Computed values

compound  system  theory  remark  result
gas-phase bond cleavage in FCN⁻ yielding CN + F⁻  parent molecule: cyanogen fluoride  ωB97M-V//ωB97X-D3(BJ)  not checked against measurements  dissociation energy at 0 K 2.54 eV
gas-phase dissociation AuCl(PMe3)⁺ → Au(PMe3) + Cl⁺  -  ωB97M-V//ωB97X-D3(BJ)  not checked against measurements  dissociation energy at 0 K 8.81 eV
amorphous In-Ga-O with In:Ga = 2:1  O atom (neighbours Ga at 1.82 Å (which has 3 O), In at 2.12 Å (5 O), In at 2.21 Å (6 O); 3.5 Å from the defect) at an O vacancy (charge +1; the missing O was bonded to 1 In and 2 Ga; nearest metals Ga at 2.1 Å, Ga at 2.5 Å, In at 2.6 Å, In at 3.3 Å and Ga at 3.3 Å)  r2SCAN  not checked against measurements; a learned potential made the glass; it may ionize in a larger cell; this form is never the stable one in HSE06  isotropic ¹⁷O hyperfine coupling -29.1 MHz; principal ¹⁷O hyperfine value (smallest in size) -21.3 MHz; principal ¹⁷O hyperfine value (middle in size) -21.8 MHz; principal ¹⁷O hyperfine value (largest in size) -44.3 MHz
In-Ga-Zn oxide (amorphous, 3:1:2 metal atomic ratio)  In atom (bonded to 6 O at 2.09 to 2.63 Å), defect-free quenched configuration #4  r2SCAN with semicore states  such values missed their lab check, which had only other elements; a learned potential made the glass  quadrupole coupling C_Q of ¹¹⁵In 313 MHz